DFT results

With DFT (PBEsol), we obtain for L10 AuCu (P4/mmm) (+1.5% biaxial strain in the (001) plane) (remark: doubtful) a total energy per atom referenced to zero strain of 2.119 meV/atom.
With PET-OMat-S+D3(BJ) (machine-learned potential), we obtain for K2Te (Fm-3m) (+1% uniaxial strain along [001]) a total energy per atom referenced to zero strain of 0.284 meV/atom and a uniaxial stress σ (positive in tension) of 0.204 GPa.
With DFT-LDA, we obtain for AlB2N2P (P3m1, no. 156) (under biaxial strain of +1.5% in the (0001) plane) a total energy per atom referenced to zero strain of 5.847 meV/atom and a mean in-plane stress (negative in compression) of 6.548 GPa.
With EDIP (force field), we obtain for 2H-silicon carbide (P6_3mc, no. 186) (under biaxial strain of +3% in the (0001) plane) a total energy per atom referenced to zero strain of 28.38 meV/atom and a mean in-plane stress (negative in compression) of 14.07 GPa.
Calculations on Na3As-type sodium phosphide (under biaxial strain of -1% in the (0001) plane) with DFT (PBEsol) yield a total energy per atom referenced to zero strain of 1.702 meV/atom and a mean in-plane stress (negative in compression) of -0.767 GPa.
Calculations on hexagonal zinc sulfide (under biaxial strain of +0.75% in the (0001) plane) with DFT (PBEsol) yield a total energy per atom referenced to zero strain of 0.770 meV/atom and a mean in-plane stress (negative in compression) of 1.160 GPa.
Calculations on Si2CSn (Fmm2) (+1% uniaxial strain along [001]) with DFT (r2SCAN) yield a total energy per atom referenced to zero strain of 0.875 meV/atom and a uniaxial stress σ (positive in tension) of 1.580 GPa.
Calculations on indium phosphide (InP) (under uniaxial strain of -3% in the [001] direction) with Vashishta (force field) yield a total energy per atom referenced to zero strain of 4.206 meV/atom and a uniaxial stress σ (positive in tension) of -1.710 GPa.